Computed values

When oxygen vacancy near the a-HfO<sub>2</sub>/a-Al<sub>2</sub>O<sub>3</sub> interface (0.1 Å into the amorphous Al2O3 from interface 1, at a site bonded to 1 Al + 2 Hf) is calculated with HSE06 (remark: one site in one model; a metastable level; a nearby site is lower; a lower state of another sort isn't counted; this method missed its lab check; includes rebonding), the ε<sub>vert</sub>(+1→0) − E<sub>VBM</sub>(a-HfO<sub>2</sub>) is 5.25 eV, the lattice relaxation energy following the vertical +1 → 0 transition is 1.32 eV, the ε<sub>vert</sub>(0→+1) − E<sub>VBM</sub>(a-HfO<sub>2</sub>) is 2.15 eV, the lattice relaxation energy following the vertical 0 → +1 transition is 1.78 eV and the ΔQ (+1/0) is 13.6 amu^½ Å.